Task: estimate the HSE result for ordered La3AsSe1.5S0.5 (C2, monoclinic).
Answer: E_f -2.14 eV atom⁻¹

Task: estimate the r²SCAN result for ordered AlP0.25As0.5Sb0.25 (R3m, rhombohedral).
Answer: E_f -0.52 eV atom⁻¹